DFT results

compound  space group  functional  result
Sc4Ni3Ga16  P4/mmm, no. 123  r²SCAN  mean Bader charge (Sc) 1.45 e; mean Bader charge (Ni) -0.57 e; mean Bader charge (Ga) -0.26 e
AgGa3Al  Pmma, no. 51  r²SCAN  colour CIELAB (L*) 91; colour CIELAB (a*) 1; colour CIELAB (b*) 0.00; colour CIELAB (C*) 1